DFT results

PBEsol predicts that WMoN2 (P63/mmc) (remark: without LO-TO splitting) has a top optical phonon of 587 cm⁻¹. PBE+D3(BJ) gives wurtzite AlAs (P63mc) (under biaxial strain of +3% in the (0001) plane, other dimensions fixed) a lowest optical phonon at the zone centre (negative if imaginary) of 71.04 cm⁻¹. PBE+D3(BJ) predicts that trigonal Se (P3221) (-3.6% isotropic strain within the (0001) plane) has a lowest optical phonon at the zone centre (negative if imaginary) of 132.8 cm⁻¹. WC gives an atomically thin sheet of ordered Sn3Mg0.5Zn0.5O4 (+4% in-plane biaxial strain) a hole mass (harmonic mean over directions) of 4.512 m_e. rev-vdW-DF2 gives Ge2SbGaTe5 (P3m1) (+1.5% biaxial strain in the (0001) plane) an energy relative to the unstrained cell of 2.416 meV/atom and a mean in-plane stress, positive in tension of 0.933 GPa. PET-OMat-S (machine-learned potential) predicts that cubic perovskite TlGeI3 has an energy of formation of -0.51 eV per atom. Stillinger-Weber (force field) predicts that wurtzite ZnSe (P63mc) (-0.5% uniaxial strain along [0001]) has an energy relative to the unstrained cell of 0.137 meV/atom and a uniaxial stress, positive in tension of -0.384 GPa. PET-OMat-S (machine-learned potential) gives CuAuGe2 (Pmn21) (remark: without LO-TO splitting) a top optical phonon of 208 cm⁻¹. PBE gives Tb2FeZn8 (P4/mmm) a volume of 18.7 Å³ per atom. PBEsol gives an atomically thin sheet of BiSbSe3 (remark: doubtful) an ionization potential of 5.79 eV. PBE predicts that Zr6TiGeO16 (C2) has a lattice constant a of 11.73 Å, a lattice constant b of 5.061 Å, a lattice constant c of 10.12 Å, a density of 5.664 g/cm³, a mean distance to the nearest neighbour of 1.973 Å and a β of the conventional cell of 115.7 °. PET-MAD-S 1.6 (machine-learned potential) predicts that CsPbF2I (Pmmm) has a volume of 31.3 Å³ per atom.